single Cu adatom at an Co-substituted close-packed step of Cu(100), with every second edge atom replaced by Co / GGA-PBEsol (remark: the same calculation in r2SCAN+rVV10 missed its lab check on metal adatoms; the added element's arrangement is assumed) / adatom adsorption energy at the lower step edge, referenced to the isolated atom (negative if bound) -3.870 eV